DFT (PBEsol) predicts that the (100) face of silver antimonide (Ag8Sb) [I4/mmm] (8.7 Å thick film) has a work function of 4.3 eV.
HSE06+D3(BJ) predicts that Sc_Nb in 2H-NbSe2 [P6_3/mmc] (with 25% scandium) has a density of states within about 0.4 eV of the Fermi level of 0.621 states/eV per atom.
HSE12s gives the (001) face of Ca-Mg-In compound Ca3MgIn [Cmcm] (10.9 Å thick film) (remark: doubtful: it includes the strain energy of another functional's geometry) a surface energy of 0.6 J/m².
HSE06 hybrid DFT predicts that the (10-10) face of Mg-Pt-Ag compound Mg6Pt2Ag [P-3m1] (4.0 Å thick film) (remark: doubtful) has a density of states within about 0.2 eV of the Fermi level of 0.357 states/eV per atom.
SevenNet-l3i5 (machine-learned potential) gives NiRu4 [I4/mmm] a volume of 14 Å³ per atom.
EV93 predicts that the (010) face of tin oxide (SnO) [P2_12_12_1] (10.9 Å thick film) has an electron affinity of 3.1 eV. In experiments on SnO (P4/nmm), the electron affinity is 3.8 eV (printed film about 4 nm thick, UPS).
HSE06 hybrid DFT predicts that magnesium scandium boride (MgSc2B6) [P6/mmm] has a density of states within about 0.4 eV of the Fermi level of 0.146 states/eV per atom, a shear modulus (Hill average) of 191.4 GPa, a Young's modulus (Hill average) of 427.4 GPa, an elastic constant C11 of 517.7 GPa, an elastic constant C12 of 55.77 GPa and an elastic constant C13 of 34.42 GPa.
r2SCAN meta-GGA predicts that ZnCd2In3P3Se3 [Cm] has a bulk modulus of 62 GPa.
DFT (PBEsol) gives the (100) face of Sc-Au compound ScAu3 [Pmmn] (7.2 Å thick film) a work function of 4.5 eV.
PBEsol+SOC gives the (100) face of Tb-Pd-In compound Tb2Pd2In [P4/mbm] (3.8 Å thick film) a work function of 3.0 eV.
r²SCAN+D3(BJ) predicts that Sb2ScBiSe3Te3 [Pm] (remark: doubtful) has a hole mass (harmonic mean over directions) of 0.718 m_e.
r2SCAN meta-GGA predicts that neutral V_Mn in Mn-Fe-Al compound MnFe2Al [F-43m] (relative to the pure elements, supercell of 32 atoms) (remark: doubtful: the cell may not be fully relaxed) has a formation energy of 0.9 eV.